crystal  case  method  remark  activation energy of the vacancy hop relative to Ru's own (barrier difference less binding) [eV]
Ti substituting for Ru in amorphous Ru$_{46}$W$_{28}$N$_{26}$  sample mean, one value per site  PBEsol on r2SCAN geometries  not checked against measurements; a learned potential made the glass; other atoms move most in some hops; some hops don't start from their lowest state; some hops differ from the host atom's; only 2 sites gave a value; sites were chosen for an easy hop of the host's atom  -1.09